DFT results

| Crystal | Symmetry | System | Theory | Remark | Result |
|---|---|---|---|---|---|
| pyrite-type GeN2 | - | - | HSE | - | theoretical direct gap Eg,dir 4.583 eV; 50th-percentile optical transition energy 10.33 eV |
| Ga5NAs4 | Imm2 | - | GFN1-xTB (tight binding) | - | Debye temperature derived from elastic moduli 300.6 K |
| Al3AgCo2 | P3m1, no. 156 | - | SevenNet-0 (machine-learned potential) | - | arithmetic mean of the Voigt and Reuss shear moduli 35.66 GPa; E_Hill 97.70 GPa; stiffness matrix element C11 190.8 GPa; stiffness matrix element C12 114.0 GPa; stiffness matrix element C13 85.06 GPa; stiffness matrix element C33 180.3 GPa |
| RhFeNd2O6 | P4/mmm, no. 123 | - | PET-OMat-S (machine-learned potential) | - | softest optical mode frequency at q = 0 (negative if unstable) -260.9 cm-1 |
| Zn8SeTe7 | Pmm2 | - | GGA-PBEsol | - | theoretical energy gap 1.00 eV |
| GaHfZr2N4 | P2/m | - | SevenNet-l3i5 (machine-learned potential) | without LO-TO splitting | highest optical phonon frequency at Γ 530 cm-1 |
| In2CdSiO6 | R3, no. 146 | - | GGA-PBEsol | doubtful | directionally averaged hole effective mass (harmonic mean) 2.500 m0 |
| CClN | I4mm, no. 107 | at 1.5 GPa | MS0 | doubtful | directionally averaged hole effective mass (harmonic mean) 1.462 m0 |
| CuKRb2Cs2P2 | R-3m, no. 166 | - | MACE-MPA-0 (machine-learned potential) | without LO-TO splitting | highest optical phonon frequency at Γ 318 cm-1 |
| Pt3Sc2Mg2 | R-3m, no. 166 | - | r²SCAN | - | average DOS within approximately ±0.2 eV of the Fermi level 0.523 states/eV per atom |
| NbHf3CN3 | Amm2, no. 38 | -1.5% biaxial strain parallel to (001) | GGA-PBEsol | - | average DOS within approximately ±0.2 eV of the Fermi level 0.288 states/eV per atom; total energy per atom referenced to zero strain 11.86 meV atom⁻¹; half-trace of the in-plane stress tensor (compression negative) -11.45 GPa |
| Bi4SnS7 | Cm, no. 8 | - | LDA | doubtful: it includes the strain energy of another functional's geometry | E_form -0.51 eV atom⁻¹ |